Calculated properties

## Tl2NbBr4I2 [I4/mmm, tetragonal]
SOGGA results
mean atomic volume: 31.4 A^3/atom

## TaMo2W3Al2 [C2, monoclinic]
PET-OMat-S (machine-learned potential) results
mean atomic volume: 15.9 A^3/atom